Simulation summary

A defect pair of an O interstitial defect and an O interstitial defect in beta-Si3N4 (charge -1, spin 1/2, about C1 symmetry, nucleus: Si with 1 O at 1.59 Å and 3 N at 1.69 to 1.71 Å, 1.71 Å from the atom with the most spin) was studied in PBEsol on HSE06 geometries (remark: the isotropic part lacks core polarization), where its isotropic ²⁹Si hyperfine coupling a equals 12.9 MHz and its axial ²⁹Si hyperfine coupling b (A∥ = a + 2b) equals -2.16 MHz.
Within r2SCAN+rVV10, hydroxylated wurtzite ZnO(0001), with 5.6 bridging OH per nm², after replacing 5.5 OH per nm² by Cl (1.08 nm² cell) (remark: the polar slab has an unscreened field) is found to have a number of broken back bonds in the cell of 0.0.
An O atom (neighbours In at 2.14 Å (which has 6 O), In at 2.17 Å (6 O), In at 2.20 Å (6 O)) in amorphous In-Ga-Zn oxide (In:Ga:Zn = 10:1:1) (defect-free, quenched sample 1, 1 eV broadening, energy scale calibrated to ZnO's measured peak) was studied in r2SCAN with half a core hole (remark: such values missed their lab check; a learned potential made the glass), where its onset of the O K-edge absorption (where the cross-section reaches 0.25 Mb) equals 531.40 eV, its centroid of the O K-edge absorption (over 528 to 548 eV) equals 537.94 eV, its peak energy of the O K-edge absorption (1st of 3 peaks) equals 533.2 eV, its peak energy of the O K-edge absorption (2nd of 3 peaks) equals 537.6 eV and its peak energy of the O K-edge absorption (3rd of 3 peaks) equals 545.6 eV.
An In atom (neighbours O at 2.01, 2.08, 2.10, 2.10 and 2.24 Å; nearest metal Ga at 3.00 Å; 3.69 Å from the defect) at an O vacancy (charge +1; the missing O was bonded to 2 Ga; nearest metals Ga at 1.9 Å, Ga at 2.4 Å, Zn at 2.7 Å, Ga at 2.9 Å and Zn at 3.0 Å) in In-Ga-Zn oxide (amorphous, 1:4:1 metal atomic ratio) was studied in HSE06 on r2SCAN geometries (remark: a learned potential made the glass; this form is never the stable one in HSE06), where its net s spin on the atom (in its PAW sphere) equals 0.002 electrons, its net p spin on the atom (in its PAW sphere) equals 0.000 electrons and its net d spin on the atom (in its PAW sphere) equals 0.000 electrons.
An ordered monolayer of the thiol C11H25NS (R-SH → RS* + H*, R = 11-aminoundecyl, H* on a surface anion) on clean monoclinic HfO2(-111) (2.29 × 10¹⁴ molecules/cm², 1 per cell) was studied in optB88-vdW on rev-vdW-DF2 geometries (remark: not checked against measurements), where its reaction energy per molecule (from the uncoated surface and the gas, negative if favourable) equals -2.91 eV.
Within PBEsol ΔSCF on HSE06 geometries, the mean line of the regular Zr atoms inside the monoclinic ZrO2 in a stack of monoclinic ZrO2(001)/amorphous SiO2 stack (remark: one small model of the interface) is found to have a difference of the Zr 3d binding energy from that of gaseous ZrF4 (the solid's counted from the valence band maximum of monoclinic ZrO2, and the gas's from the vacuum level) of -10.92 eV.
An O atom (bonded to 2 In and 1 Ga; 3.57 Å from the defect) at interstitial H (charge +1; as a hydroxyl; nearest metals Ga at 2.4 Å, In at 2.4 Å, Ga at 2.6 Å, Ga at 2.6 Å and In at 2.8 Å) in amorphous In-Ga-O with In:Ga = 2:1 was studied in LAK on r2SCAN geometries (remark: such values missed their lab check; a learned potential made the glass; includes a lasting rearrangement of the glass), where its quadrupole coupling C_Q of ¹⁷O equals 4.60 MHz.
Within RPBE on r2SCAN+rVV10 geometries, one Zr atom on suspended graphene bearing a triple-vacancy defect (remark: not checked against measurements; leaving the opening costs more) is found to have a barrier to pass through the sheet from where it lands of 0.10 eV.
Within rev-vdW-DF2 with spin-orbit coupling, a 5-layer stack of WS2 in AbA BcB AbA BaB CbC stacking (anion positions in capital letters, lowest atomic plane first) (remark: not checked against measurements) is found to have a valence band maximum relative to the vacuum above (at Γ) of -5.277 eV, a share of the valence band maximum on layer 1 from the bottom of 9 %, a share of the valence band maximum on layer 2 from the bottom of 38 %, a share of the valence band maximum on layer 3 from the bottom of 35 %, a share of the valence band maximum on layer 4 from the bottom of 16 % and a share of the valence band maximum on layer 5 from the bottom of 2 %.
the reaction CHCHCHC(C)CH* → CHCHCH* + CHCC* on Ni-terminated δ-Ni2Si(100) (axes b < a < c) was studied in r2SCAN+rVV10//rev-vdW-DF2 (remark: not checked against measurements), where its reaction energy (each species adsorbed separately) equals 0.11 eV.
the gas-phase reaction Ni(CH2CHCH2)Cp → NiHCp + CH2CCH2 was studied in ωB97M(2)//PBE0-D3(BJ) (remark: not checked against measurements; far from the other functionals), where its reaction enthalpy at 298 K equals 388.1 kJ/mol.
MoBr3/Mo(321) was studied in rev-vdW-DF2 (remark: this method missed its lab check on binding energies; some starts fell apart, so it may be short-lived), where its harmonic free energy of adsorption at 10 Pa (200 °C) equals -4.57 eV, its harmonic free energy of adsorption at 10 Pa (300 °C) equals -4.29 eV and its harmonic free energy of adsorption at 10 Pa (400 °C) equals -4.00 eV.
Within ωB97M-V//ωB97X-D3(BJ), the gas-phase dissociative ionization e⁻ + WOCl4(PMe3) → WOCl4 + PMe3⁺ + 2 e⁻ (remark: not checked against measurements) is found to have a thermochemical threshold energy at 0 K of 8.85 eV.
Within PBEsol, the type-B ledge (close-packed, with a triangular microfacet as its riser) on the (111)-oriented surface of Cu (Fm-3m, no. 225) (1 ML high, unreconstructed) (remark: the same calculation in r2SCAN+rVV10 missed its lab check) is found to have a step formation energy per length (extrapolated to an isolated step from terraces 5.1 to 13.8 Å wide) of 116.7 meV/Å.
Within rev-vdW-DF2//r2SCAN+rVV10, the etch step (*Si)GeH(OH)2 + H2O(g) → *SiH + GeH(OH)3(g) (H2O breaking the last Ge-Si back bond) on Si(111) terminated with one H per outermost Si atom (simulation cell with a 1.15 nm² cross-section parallel to the surface) (remark: r2SCAN+rVV10 missed its lab check on barriers) is found to have an activation barrier (from the adsorbed state) of 1.72 eV, a transition-state energy (relative to the separated reactants) of 1.36 eV and a reverse barrier (from the adsorbed products) of 1.38 eV.
Lu-doped layered hexagonal AlN (16.7% of cation sites, layers held flat) (lattice-matched in plane to wurtzite (0001), biaxially strained by +2%, one SQS supercell (Al40Lu8N48)) was studied in PBEsol (remark: not checked against measurements), where its lattice constant a equals 3.278 Å and its lattice constant c equals 4.447 Å.